Q: What does r²SCAN give for MgAgAu6 (space group No. 187)?
A: The E_f is -0.2 eV atom⁻¹.